Within rev-vdW-DF2, TiRh2In (Fm-3m) (on the lattice of TiCu2In) is found to have a density of states within about 0.2 eV of the Fermi energy of 0.865 states/eV per atom and a Fermi-surface average of v_F of 2.544 10⁵ m/s.